Computed values

formula, symmetry, method, result
cubic Yb2Ge2O7, -, DFT (r2SCAN), shear modulus of elasticity 128 GPa; Young's modulus 322 GPa; Poisson ratio 0.26; calculated density 8.44 g/cm3; bulk modulus 221 GPa; A^U 0.02
CdTcO4Cl, C2/m, DFT (r2SCAN), m*_DOS (electrons) 6.2 m_e; effective DOS Nc (T = 300 K) 3.9e+20 cm^-3; gap to the next-higher conduction band 0.10 eV; hole effective mass mp* 6.5 m_e; hole density-of-states effective mass 7.3 m_e; effective density of states for holes at T = 300 K 5e+20 cm^-3
triclinic C1 F3 In1 O3 S1, "P-1, triclinic", r2SCAN+rVV10, 3p-projected electron count per S site in the occupied bands 1.4; S 3p-band center vs. VBM (occupied states) -6.98 eV; 2p-projected electron count per O site in the occupied bands 4.8; O 2p-band center vs. VBM (occupied states) -3.99 eV; 2p-projected electron count per F site in the occupied bands 5.1; F 2p-band center vs. VBM (occupied states) -6.42 eV
LaAu2GaAl, P4/nmm, DFT (r2SCAN), avg. Bader vol. (La) 22.4 Å^3; avg. Bader vol. (Au) 28.5 Å^3; avg. Bader vol. (Ga) 15.7 Å^3; avg. Bader vol. (Al) 9.0 Å^3
tetragonal La2 Pd1 Zn7, "P-4m2, tetragonal", DFT (r2SCAN), real part of the relative permittivity at 633 nm -9.1; imaginary relative permittivity (2nk) at 633 nm 14
monoclinic O8 Ru1 S2 Tl1, "C2/m, monoclinic", r2SCAN shifted to the HSE06 gap, "refractive index at 589 nm nearly parallel to a* 1.80; refractive index (589 nm, 6° from c) 1.88; index of refraction for b-polarized light (589 nm) 1.96"
Mn2TiTe4, C2/m, DFT (r2SCAN), volume 26.1 Å3/atom
hexagonal Hf1 In3 Ti3, "P63/m, hexagonal", DFT (r2SCAN), avg. Bader vol. (Hf) 19.0 Å^3; avg. Bader vol. (Ti) 15.2 Å^3; avg. Bader vol. (In) 24.7 Å^3
La3Ni2In4, C2/m, DFT (r2SCAN), R(450 nm) 53 %; R(550 nm) 56 %; R(633 nm) 53 %; R(650 nm) 54 %
rhombohedral Co1 Cu1, "R-3m, rhombohedral", DFT (r2SCAN), CIE L* 85; CIELAB red-green coordinate a* -1; b* value 5; CIELAB chroma C* 5
orthorhombic Ag2 Ce1 F8 Sr1, "Pmmm, orthorhombic", DFT (r2SCAN), NN Ce–F separation 2.22 Å; NN Ag–F separation 2.39 Å; NN Sr–F separation 2.44 Å
BiGeTe3, P21/m, r2SCAN+rVV10, Ge quadrupolar coupling constant CQ (absolute value) 6.62 MHz
orthorhombic Ge1 Li2 Se4 Si1, "Pmn21, orthorhombic", DFT (r2SCAN), effective mass of electrons 0.46 m_e
orthorhombic La3 Ni4, "Immm, orthorhombic", DFT (r2SCAN), La 5d partial density of states at the Fermi level per eV per La atom 0.78; La 4f partial density of states at the Fermi level per eV per La atom 0.071; Ni 3d partial density of states at the Fermi level per eV per Ni atom 0.54
monoclinic In1 Mg4 Ni1, "C2/c, monoclinic", DFT (r2SCAN), electric field gradient (EFG) Vzz at nickel nuclei -4.18 ×10²¹ V/m²; (Vxx − Vyy)/Vzz at the Ni site 0.21; Ni quadrupolar coupling constant CQ (absolute value) 16.4 MHz; maximum nickel nuclear quadrupole resonance (NQR) frequency 8.24 MHz; electric field gradient (EFG) Vzz at indium nuclei -4.05 ×10²¹ V/m²; (Vxx − Vyy)/Vzz at the In site 0.66
VPO4, Pnma, r2SCAN+U shifted to the HSE06 gap, energy at which direct absorption first reaches 1 per micrometre 3.49 eV; theoretical excess of the optical onset over the energy gap 0.05 eV; energy at which direct absorption first reaches 10 per micrometre 5.20 eV; coefficient of direct absorption for 589 nm light 0.00 per μm; ideal solar conversion efficiency of a 0.5 micron thick PV cell without phonon-assisted absorption 0.5 %
Cr3Si4, I4/mmm, DFT (r2SCAN), imaginary part of the dielectric constant due to interband transitions at 0.5 eV 17; imaginary part of the dielectric constant due to interband transitions at 0.75 eV 20; imaginary part of the dielectric constant due to interband transitions at 1 eV 27; imaginary part of the dielectric constant due to interband transitions at 1.25 eV 33; imaginary part of the dielectric constant due to interband transitions at 1.5 eV 18; imaginary part of the dielectric constant due to interband transitions at 2 eV 14
tetragonal Ag3 La2, "I4/mmm, tetragonal", DFT (r2SCAN), CIE L* 79; CIELAB red-green coordinate a* 2; b* value 5; CIELAB chroma C* 6
monoclinic N1 Sr1, "C2/m, monoclinic", DFT (r2SCAN), m* of holes at 42° from the c-axis 1.9 m_e; hole effective mass at 42° from the normal to the bc plane 2.4 m_e; hole effective mass along b 3.8 m_e
orthorhombic Al4 Au4 Mg3, "Immm, orthorhombic", DFT (r2SCAN), 5d-projected electron count per Au site in the occupied bands 9.7; occupied Au 5d band centre relative to EF -5.63 eV; 3p-projected electron count per Al site in the occupied bands 2.7; occupied Al 3p band centre relative to EF -3.72 eV
orthorhombic Al5 Ca1 Ir2, "Immm, orthorhombic", DFT (r2SCAN), N(EF) including spin-orbit coupling 0.41 per eV per atom; cohesive energy including spin-orbit coupling 4.83 eV per atom
monoclinic Am1 Bi3 S6, "P21/m, monoclinic", r2SCAN+rVV10, net spin moment 0.60 μ_B/atom
monoclinic I2 Pb4 Po3, "C2/m, monoclinic", r2SCAN+rVV10, energy above hull (E_hull) 21 meV per atom; cohesive energy Ec 2.96 eV per atom; calculated density 8.09 g/cm3; ΔEf with SOC -0.337 eV per atom
trigonal Br2 La2 P1, "P-3m1, trigonal", r2SCAN+rVV10, R(450 nm) 22 %; R(550 nm) 13 %; R(633 nm) 18 %; R(650 nm) 18 %